Simulation summary

Task: estimate the DFT (r2SCAN) result for a Ga atom (bonded to 5 O at 1.86 to 2.18 Å) in melt-quenched amorphous InGaZnO₄ (quench rate 270 K/ps) (defect-free, quenched sample 5) (remark: such values missed their lab check; a learned potential made the glass).
Answer: ⁷¹Ga quadrupolar coupling constant C_Q 24.7 MHz and quadrupole asymmetry parameter η 0.47

Q: What does DFT (r2SCAN) give for a Ga atom (bonded to 4 O; 3.57 Å from the defect) at an O vacancy (charge +2; the missing O was bonded to 2 In and 1 Ga; nearest metals In at 2.1 Å, In at 2.7 Å, Ga at 3.0 Å, Ga at 3.1 Å and Ga at 3.2 Å) in amorphous In-Ga oxide (In:Ga = 1:1) (remark: such values missed their lab check; a learned potential made the glass; includes a lasting rearrangement of the glass)?
A: The ⁷¹Ga quadrupolar coupling constant C_Q is -16.7 MHz and the quadrupole asymmetry parameter η is 0.73.

Q: What does DFT (r2SCAN) give for a Ga atom (with a share of the trapped electrons; neighbours O at 1.84, 1.85 and 1.89 Å; nearest metal Ga at 2.87 Å; 1.67 Å from the defect) at an O vacancy (charge 0; the missing O was bonded to 2 Ga and 1 Zn; nearest metals Ga at 1.6 Å, Ga at 1.7 Å, Zn at 1.8 Å, Ga at 3.7 Å and Zn at 3.9 Å) in amorphous 1:3:2 indium-gallium-zinc oxide (remark: such values missed their lab check; a learned potential made the glass)?
A: The ⁷¹Ga quadrupolar coupling constant C_Q is -15.6 MHz and the quadrupole asymmetry parameter η is 0.46.

Q: What does LAK on r2SCAN geometries give for a Ga atom (bonded to 5 O; 3.39 Å from the defect) at an O vacancy holding one H (charge +1; as H on metal; the missing O was bonded to 3 Ga; nearest metals Ga at 1.9 Å, Ga at 2.2 Å, Ga at 2.3 Å, Ga at 3.3 Å and Ga at 3.7 Å) in a-Ga₂O₃ (remark: such values missed their lab check; a learned potential made the glass)?
A: The ⁷¹Ga quadrupolar coupling constant C_Q is -22.8 MHz.

Task: estimate the DFT (r2SCAN) result for a Ga atom (with a share of the trapped electrons; neighbours O at 1.87, 1.90 and 1.94 Å; nearest metal Ga at 2.38 Å; 2.24 Å from the defect) at interstitial H (charge -1; as a hydroxyl; nearest metals Ga at 2.2 Å, Ga at 2.4 Å, Zn at 2.4 Å, Zn at 2.6 Å and Zn at 2.7 Å) in non-crystalline Ga-Zn oxide of metal composition Ga:Zn = 1:1 (remark: such values missed their lab check; a learned potential made the glass; metals trap two of the electrons, and in HSE06 such forms are almost never as stable as charge +1; includes a lasting rearrangement of the glass).
Answer: ⁷¹Ga quadrupolar coupling constant C_Q -19.4 MHz and quadrupole asymmetry parameter η 0.48

Q: What does HSE06 on r2SCAN geometries give for a Ga atom (bonded to 4 O; 3.37 Å from the defect) at an O vacancy holding one H (charge +1; as H on metal; the missing O was bonded to 3 Ga; nearest metals Ga at 1.9 Å, Ga at 2.4 Å, Ga at 2.6 Å, Ga at 3.0 Å and Zn at 3.3 Å) in amorphous Ga-Zn oxide (Ga:Zn = 2:1) (remark: such values missed their lab check; a learned potential made the glass; includes a lasting rearrangement of the glass)?
A: The ⁷¹Ga quadrupolar coupling constant C_Q is 22.3 MHz.